rev-vdW-DF2//r2SCAN+rVV10 predicts that the reaction O-H* + Mo(MeCp)(CO)2(NO) → O-Mo(CO)2(NO)* + MeCpH (Mo(MeCp)(CO)2(NO) = dicarbonyl(methylcyclopentadienyl)(nitrosyl)molybdenum) at a full inhibitor layer of (dimethylamino)trimethylsilane (bound by SiMe3(NMe2) + H* → SiC3H9* + C2H7N; 2.8 per nm²) on amorphous SiO2 film surface with an areal OH density of 4.1/nm² (1.45 nm² surface unit cell) (remark: not checked against measurements; one patch of a glass that a learned potential made; the slab has a lower form) has a final-state energy with products adsorbed, relative to reactants at infinite separation of 1.50 eV and an overall reaction energy, separated reactants to separated products of 1.27 eV.